Calculated properties

zinc-blende silicon carbide, interstitial titanium atom (Ti_i) by DD-RSH-CAM => distance from the Ti atom to its nearest neighbour, C (charge +4) 1.90 Å, distance from the Ti atom to its nearest neighbour, C (charge +3) 1.92 Å, distance from the Ti atom to its nearest neighbour, C (charge +2) 1.91 Å, distance from the Ti atom to its nearest neighbour, C (charge +1) 1.89 Å, distance from the Ti atom to its nearest neighbour, C (charge 0) 1.89 Å